Computed values

* bare Mo(110) versus hydroxylated wurtzite ZnO(0001), with 5.6 bridging OH per nm², initial uptake of MoO2Cl2 with no inhibitor, p$_{precursor}$ = 10 Pa: transition-state theory on optB88-vdW//r2SCAN+rVV10 (no better than guessing on published processes) (remark: r2SCAN+rVV10 missed its lab check on sticking probabilities; first steps on ideal surfaces, not a film's selectivity; this approach missed its lab check on selectivity; uptake on Mo(110) may be too high; uptake on ZnO may be too high) log10 of the Mo(110)/ZnO uptake rate ratio at 250 °C 0.0, log10 of the Mo(110)/ZnO uptake rate ratio at 400 °C 0.0, log10 of the Mo(110)/ZnO uptake rate ratio at 550 °C 0.0